According to r²SCAN+rVV10, the reaction Al-O + HBr → Al-Br + H-O of one molecule with one Al-O bond in a-Al3O3N (at one 1.74 Å bond picked for a low transition state, with the attacked Al bonded to 2 O and 2 N, and the leaving O to 3 Al at angles of 90° and 124° to the bond, before the molecule comes) (remark: a learned potential made the glass) has a QTAIM charge of the attacked Al center of 2.45 e and an atoms-in-molecules (AIM) net charge of the leaving oxygen of -1.67 e.